r2SCAN, with independent particles gives Re3H in R-3c an extinction coefficient κ of the film at a wavelength of 248 nm of 3.85 and a film RI at 248 nm of 2.79.
r2SCAN+rVV10 gives rhombohedral Rb8In27Sb19 in R3m an average volume per atom of 33.6 Å^3/atom.
GGA-PBEsol predicts that HfBeGa2 in P4/mmm has a density of 9.26 g/cc, an E_hull (compound itself excluded from the hull) of 65 meV atom⁻¹ and a total DOS at the Fermi energy of 0.21 per eV per atom.
r2SCAN+rVV10 gives RuN3Cl2 in C2/m a density of 3.06 g/cc, an E_hull (compound itself excluded from the hull) of -72 meV atom⁻¹ and an E_coh of 4.41 eV per atom.
r2SCAN+rVV10 gives KNaSb2Se4 in P1 a K_0 of 17 GPa.
r2SCAN meta-GGA predicts that rhombohedral Mn5FeBi6 in R-3 has an average volume per atom of 23.8 Å^3/atom.
r2SCAN+rVV10 with independent particles and HSE06's gap predicts that trigonal Sn4W7S14Cl8 in P3 has a polarization anisotropy of the absorption onset of 0.03 eV, an IPA optical dielectric constant of 7.33, a maximum theoretical power conversion efficiency (PCE) of a solar absorber layer 500 nm thick of 15.8 % and an absorption coefficient at 589 nm of 0.00 per μm.
r2SCAN meta-GGA predicts that monoclinic CuCd2GaS4 in Cm has a κ_L along a at 300 K (BTE, r2SCAN) of 2.33 W m⁻¹ K⁻¹, a lattice thermal conductivity along the b axis at 300 K (BTE, r2SCAN) of 3.08 W m⁻¹ K⁻¹, a phonon thermal conductivity along the c axis at 300 K from r2SCAN Boltzmann transport calculations of 1.88 W m⁻¹ K⁻¹, a phonon MFP at 50% of cumulative κ_L at 300 K from the Boltzmann transport equation with r2SCAN of 47.9 nm, an isotopically pure average lattice thermal conductivity at 300 K (r2SCAN, BTE) of 2.50 W m⁻¹ K⁻¹ and a four-phonon scattering fraction for heat-carrying modes at 300 K from the Boltzmann transport equation with r2SCAN of 22.2 %.
r2SCAN+rVV10 predicts that a (01-11)-oriented surface of trigonal SrCd2As2 in P-3m1 has an ionisation energy of 3.97 eV.
an independent-particle absorption spectrum (r2SCAN+rVV10, shifted to HSE06's gap) predicts that In6Ga4Te25 in P4/m (remark: by direct transitions alone, 0.12 eV above the indirect gap) has an absorption onset (α = 1 μm⁻¹) of 1.60 eV.
r2SCAN meta-GGA predicts that tetragonal Sr2Th5V8O32 in P-4 has a net magnetization of 0.00 μ_B/atom.
r2SCAN+rVV10 gives In5As3Se3 in Pmm2 a G-modulus of 17 GPa and a Young's modulus (Y) of 45 GPa.